DFT results

hybrid DFT (HSE06) gives (H3O)4PtHfF12 [P-1] a calculated energy band gap of 5.00 eV.

r2SCAN+rVV10 predicts that Y6Al3O [Cmc21] has a shear modulus μ of 29 GPa and a Young's modulus of 75 GPa.